First-principles data

Within HSE06, wurtzite Al0.75Sc0.25N with Ca on 4.17% of the cation sites and O on 4.17% of the anion sites (stress-free, one quasi-random Al34Sc12Ca2N46O2 cell) (remark: the same calculation in r2SCAN+rVV10 missed its lab check) is found to have an optical dielectric constant normal to the c-axis of 4.58 and an electronic dielectric constant along [0001] of 4.76.

Within r2SCAN, wurtzite AlN doped with 8.33% Gd on the cation sites ((0001) film at -2% biaxial strain, one quasi-random Al44Gd4N48 cell) (remark: the same calculation in r2SCAN+rVV10 missed its lab check) is found to have an optical dielectric constant normal to the c-axis of 4.48 and an electronic dielectric constant along [0001] of 4.68.

Within HSE06, Be/Ti co-substituted wurtzite AlN with cation-site fractions of 25% Be and 25% Ti (stress-free, one quasi-random Al24Be12Ti12N48 cell) (remark: the same calculation in r2SCAN+rVV10 missed its lab check) is found to have an optical dielectric constant normal to the c-axis of 5.23 and an electronic dielectric constant along [0001] of 5.51.

wurtzite GaN doped with 33.3% Sc on the cation sites (stress-free, one quasi-random Ga32Sc16N48 cell) was studied in HSE06 (remark: the same calculation in r2SCAN+rVV10 missed its lab check), where its optical dielectric constant normal to the c-axis equals 5.36 and its electronic dielectric constant along [0001] equals 5.51.

wurtzite-structure GaN with 6.25% cation-site occupancy by zirconium and 2.08% charge-compensating metal-site vacancies (stress-free, one quasi-random Ga44Zr3N48 cell) was studied in r2SCAN+rVV10 (remark: this method missed its lab check), where its optical dielectric constant normal to the c-axis equals 5.57 and its electronic dielectric constant along [0001] equals 5.73.

In/Lu co-substituted wurtzite AlN with cation-site fractions of 4.17% In and 4.17% Lu (stress-free, one quasi-random Al44In2Lu2N48 cell) was studied in r2SCAN+rVV10 (remark: this method missed its lab check), where its optical dielectric constant normal to the c-axis equals 4.40 and its electronic dielectric constant along [0001] equals 4.59.

Within LDA, Ca/Sn co-substituted wurtzite GaN with cation-site fractions of 8.33% Ca and 8.33% Sn (stress-free, one quasi-random Ga40Ca4Sn4N48 cell) (remark: the same calculation in r2SCAN+rVV10 missed its lab check) is found to have an optical dielectric constant normal to the c-axis of 6.07 and an electronic dielectric constant along [0001] of 6.25.

Within r2SCAN+rVV10, wurtzite ZnO doped with 33.3% Mg on the cation sites (stress-free, one quasi-random Zn32Mg16O48 cell) (remark: this method missed its lab check) is found to have an optical dielectric constant normal to the c-axis of 3.66 and an electronic dielectric constant along [0001] of 3.73.

wurtzite GaN doped with 16.7% B on the cation sites ((0001) film at +3% biaxial strain, one quasi-random Ga40B8N48 cell) was studied in r2SCAN+rVV10 (remark: this method missed its lab check), where its optical dielectric constant normal to the c-axis equals 5.61 and its electronic dielectric constant along [0001] equals 5.52.

Within PBEsol, Zn/Mo co-substituted wurtzite GaN with cation-site fractions of 12.5% Zn and 4.17% Mo (stress-free, one quasi-random Ga40Zn6Mo2N48 cell) (remark: the same calculation in r2SCAN+rVV10 missed its lab check; the gap is narrow, which makes responses unsure) is found to have an optical dielectric constant normal to the c-axis of 6.84 and an electronic dielectric constant along [0001] of 7.21.

Within LDA, wurtzite AlN with Sc on 8.33% of the cation sites ((0001) film at -1% biaxial strain, one quasi-random Al44Sc4N48 cell) (remark: the same calculation in r2SCAN+rVV10 missed its lab check) is found to have an optical dielectric constant normal to the c-axis of 4.66 and an electronic dielectric constant along [0001] of 4.91.

wurtzite ZnO doped with 16.7% Mg on the cation sites ((0001) film at 0% biaxial strain, one quasi-random Zn40Mg8O48 cell) was studied in PBEsol (remark: the same calculation in r2SCAN+rVV10 missed its lab check), where its optical dielectric constant normal to the c-axis equals 4.55 and its electronic dielectric constant along [0001] equals 4.65.